Calculated properties

formula; symmetry; method; remark; highest zone-center phonon [cm-1]
barium vanadium oxide (Ba₂VO₄); I4/mmm, tetragonal; HSE; without LO-TO splitting; 587